Simulation summary

Compound & Symmetry & Case & Theory & Remark & Result \\
\hline
Ti3SbN & Cmcm & (130) face & RPBE & - & DFT (RPBE) adsorption energy for O* -2.70 eV \\
Ru2O5 & C2/c & (20-1) surface & RPBE & - & DFT (RPBE) adsorption energy for O* 2.40 eV \\
CrPt2 & P4/mmm & (113) face, slab: large & RPBE & - & DFT (RPBE) adsorption energy for O* -0.40 eV; OH adsorption energy (RPBE) -0.63 eV; E_ads(O) − E_ads(OH) (RPBE) 0.23 eV \\
HfAs & Cmcm & (010) face & RPBE & - & DFT (RPBE) adsorption energy for O* -2.53 eV; DFT (RPBE) adsorption energy for C* 0.60 eV; RPBE adsorption energy of C relative to that of O 3.13 eV \\
Fe4Ni3 & P-1 & (221) face & RPBE & - & DFT (RPBE) adsorption energy for O* -0.606 eV \\
FeCo4Al & C2/m & (20-1) surface, slab: large & RPBE & - & DFT (RPBE) adsorption energy for O* -0.43 eV \\
ZrMoP & P-62m & (11-21) surface & RPBE & - & DFT (RPBE) adsorption energy for O* -2.01 eV; DFT (RPBE) adsorption energy for S* -2.88 eV; RPBE adsorption energy of O relative to that of S 0.87 eV \\
B2 YAl & - & (110) face & RPBE & - & DFT (RPBE) adsorption energy for O* -2.358 eV \\
TlCu4Se3 & P4/mmm & (001) face & RPBE & relaxed again to a volume 9% larger than its try's & DFT (RPBE) adsorption energy for O* 2.29 eV; H2O adsorption energy (RPBE) -0.13 eV; E_ads(O) − E_ads(H2O) (RPBE) 2.42 eV \\
Fe9CoAl4 & R-3m & (11-20) face, slab: large & RPBE & - & DFT (RPBE) adsorption energy for O* -0.828 eV \\
BaCu9Sn4 & I4/mcm & (001) surface & RPBE & - & DFT (RPBE) adsorption energy for O* 0.42 eV; CO adsorption energy (RPBE) -0.59 eV; E_ads(O) − E_ads(CO) (RPBE) 1.01 eV \\
W7Mo5 & Cmmm & (130) surface & RPBE & - & DFT (RPBE) adsorption energy for O* -1.51 eV \\
Ti3TaC2N2 & R-3m & (01-18) face & RPBE & - & DFT (RPBE) adsorption energy for O* -0.281 eV \\
copper germanium telluride (Cu2GeTe3) & Imm2 & (010) face, slab: large & RPBE & - & DFT (RPBE) adsorption energy for O* 1.719 eV \\
pyrite-type nickel diphosphide & - & (100) face & RPBE & - & DFT (RPBE) adsorption energy for O* 0.36 eV; DFT (RPBE) adsorption energy for C* 3.37 eV; RPBE adsorption energy of C relative to that of O 3.014 eV \\
Ti2Ge & P63/mmc & (11-20) face, slab: large & RPBE & - & DFT (RPBE) adsorption energy for O* -2.745 eV \\